Calculated properties

When a 2D sheet of SrH2S2 is calculated with r2SCAN+rVV10, the calculated minimum vertical band gap is 4.552 eV.